Computed values

S1 Te1 W1, two-dimensional crystal | HSE06 hybrid DFT | theoretical band gap 1.84 eV
WCoSi4 in P4/mmm | vdW-DF2 | theoretical band gap 0.00 eV
LiNbO3-type lithium tantalate, +1.5% [11-20] uniaxial strain, lateral dimensions fixed | HSE06@PBE | theoretical band gap 5.57 eV; vs experiment: unstrained LiTaO3 (R3c): band gap 4.7 eV
ordered In<sub>0.5</sub>Ga<sub>0.5</sub>As in P3m1, #156, keeping the InGaP<sub>2</sub> lattice | r²SCAN0 | theoretical band gap 1.69 eV; vs experiment: unstrained In0.5Ga0.5As (alloy, F-43m): band gap 0.81 eV
Ag1 Al1 Cu1 Ni1 in F-43m, #216 | PW91 | theoretical band gap 0.00 eV
Bi1 K1 O6 Ti2 in Fm-3m, #225, P = 4 GPa | DFT (PBE) | theoretical band gap 1.52 eV; vs experiment: K0.5Bi0.5TiO3 (alloy, P4mm) at ambient pressure: optical gap 3.01 eV (ceramic, direct, (αhν)^2 plot, UV-visible Tauc plot)
Cd1 Hg1 S4 Zn2 in P3m1, #156, biaxially strained by -3% in the (0001) plane | GW (G0W0 from PBE) | theoretical band gap 1.12 eV
ordered Hf<sub>0.25</sub>Ti<sub>0.75</sub>O<sub>2</sub> in Pmmm, #47 | LAK | theoretical band gap 2.32 eV